| Formula | Symmetry | Case | Method | Result |
|---|---|---|---|---|
| Ag₄Au₃Sr₂ | Fmmm | -0.75% uniaxial strain along [001] | DFT (r2SCAN) | volume 21.7 Å³ per atom |
| GaInZnSe₂Te₂ | C2 | - | PET-OMat-S (machine-learned potential) | bulk modulus 29 GPa |
| Sn2Ge3Se5 | Immm | +1.5% biaxial strain in the (001) plane | DFT (r2SCAN) | volume 24.7 Å³ per atom |
| Cu₂Fe₃Ir₃ | Cmmm | -3.6% biaxial strain in the (001) plane | DFT (PBEsol) | net magnetic moment 1.09 μB per atom |